Calculated properties

Compound & Symmetry & Functional & Result \\
\hline
potassium hexaiodotellurate & P2$_{1}$/c & r2SCAN+rVV10 & mean energy of the filled iodine 5p states measured from the valence band edge -1.24 eV \\
Cr$_{2}$Pu$_{5}$S$_{12}$ (chromium plutonium sulfide) & C2/m & DFT-r2SCAN & mean energy of the filled sulfur 3p states measured from the valence band edge -2.87 eV \\
LaCuSeS & P2$_{1}$/c & DFT-r2SCAN & mean energy of the filled selenium 4p states measured from the valence band edge -3.11 eV; electron occupation of the 3p subshell per sulfur atom 4.7; mean energy of the filled sulfur 3p states measured from the valence band edge -3.16 eV \\
CsHgScCl$_{6}$ (cesium mercury scandium chloride) & P312 & r2SCAN+rVV10 & mean energy of the filled chlorine 3p states measured from the valence band edge -1.51 eV \\
Tb$_{2}$TeS$_{2}$ & Immm & r2SCAN+rVV10 & mean energy of the filled sulfur 3p states measured from the valence band edge -2.35 eV \\
orthorhombic Cu₂CoSiS₄ & Pmn2₁, no. 31 & DFT-r2SCAN & mean energy of the filled sulfur 3p states measured from the valence band edge -4.44 eV \\
AcCuSbH & P3m1 & DFT-r2SCAN & mean energy of the filled antimony 5s states measured from the valence band edge -9.56 eV; electron occupation of the 5p subshell per antimony atom 3.8; mean energy of the filled antimony 5p states measured from the valence band edge -2.66 eV; electron occupation of the 1s subshell per hydrogen atom 1.1; mean energy of the filled hydrogen 1s states measured from the valence band edge -4.94 eV \\
CsTlNiBr6 & P312 & r2SCAN+U+rVV10 & mean energy of the filled nickel 3d states measured from the valence band edge -3.22 eV; electron occupation of the 4p subshell per bromine atom 5.4; mean energy of the filled bromine 4p states measured from the valence band edge -1.35 eV \\
NaBa$_{4}$Ge$_{3}$S$_{10}$Cl & P6$_{3}$ & r2SCAN+rVV10 & mean energy of the filled sulfur 3p states measured from the valence band edge -1.98 eV; electron occupation of the 3p subshell per chlorine atom 5.8; mean energy of the filled chlorine 3p states measured from the valence band edge -3.03 eV \\
CsTb$_{2}$Ag$_{3}$Se$_{5}$ (cesium terbium silver selenide) & Cmcm & r2SCAN+rVV10 & mean energy of the filled selenium 4p states measured from the valence band edge -2.59 eV \\
ScPSe$_{3}$S & P$\bar{1}$ & r2SCAN+rVV10 & mean energy of the filled sulfur 3p states measured from the valence band edge -2.87 eV \\
Cs$_{3}$Ca$_{2}$PaTe$_{6}$ (cesium calcium protactinium telluride) & C2/m & r2SCAN+rVV10 & mean energy of the filled tellurium 5s states measured from the valence band edge -9.59 eV; electron occupation of the 5p subshell per tellurium atom 4.9; mean energy of the filled tellurium 5p states measured from the valence band edge -1.04 eV \\
K$_{3}$TlS$_{3}$ (potassium thallium sulfide) & C2/m & r2SCAN+rVV10 & mean energy of the filled sulfur 3p states measured from the valence band edge -0.85 eV \\
K3In5Se8 & P422 & r2SCAN+rVV10 & mean energy of the filled selenium 4p states measured from the valence band edge -1.86 eV \\
BaYAuTe$_{2}$Se & Cmcm & r2SCAN+rVV10 & mean energy of the filled tellurium 5s states measured from the valence band edge -11.02 eV; electron occupation of the 5p subshell per tellurium atom 4.9; mean energy of the filled tellurium 5p states measured from the valence band edge -2.47 eV; electron occupation of the 4p subshell per selenium atom 4.9; mean energy of the filled selenium 4p states measured from the valence band edge -3.23 eV \\
K$_{2}$MnZr$_{2}$S$_{6}$ (potassium manganese zirconium sulfide) & C2/m & r2SCAN+rVV10 & mean energy of the filled sulfur 3p states measured from the valence band edge -2.63 eV \\
Tl3RuBr7 & P1 & r2SCAN+rVV10 & mean energy of the filled bromine 4p states measured from the valence band edge -2.30 eV \\
SrLaAgTe$_{3}$ (strontium lanthanum silver telluride) & P2$_{1}$/m & r2SCAN+rVV10 & mean energy of the filled tellurium 5s states measured from the valence band edge -10.49 eV; electron occupation of the 5p subshell per tellurium atom 4.9; mean energy of the filled tellurium 5p states measured from the valence band edge -1.97 eV \\
Cs$_{2}$TlMoBr$_{6}$ (cesium thallium molybdenum bromide) & Fm$\bar{3}$m & r2SCAN+U+rVV10 & mean energy of the filled molybdenum 4d states measured from the valence band edge -2.44 eV; electron occupation of the 4p subshell per bromine atom 5.5; mean energy of the filled bromine 4p states measured from the valence band edge -1.74 eV \\
triclinic CeSe₂Br₂ & P1̄, no. 2 & r2SCAN+rVV10 & mean energy of the filled bromine 4p states measured from the valence band edge -2.54 eV \\
ErAgTe$_{2}$ (erbium silver telluride) & P$\bar{4}$2$_{1}$m & r2SCAN+rVV10 & mean energy of the filled tellurium 5p states measured from the valence band edge -2.70 eV \\
Rb$_{2}$CaYbSb$_{2}$ (rubidium calcium ytterbium antimonide) & P$\bar{4}$m2 & r2SCAN+rVV10 & mean energy of the filled antimony 5s states measured from the valence band edge -9.20 eV; electron occupation of the 5p subshell per antimony atom 4.5; mean energy of the filled antimony 5p states measured from the valence band edge -2.28 eV \\
NaZnInCl$_{6}$ (sodium zinc indium chloride) & P$\bar{3}$1c & r2SCAN+rVV10 & mean energy of the filled chlorine 3p states measured from the valence band edge -1.30 eV \\
KNa3Pa2Se6 & C2/m & r2SCAN+rVV10 & mean energy of the filled selenium 4p states measured from the valence band edge -2.83 eV \\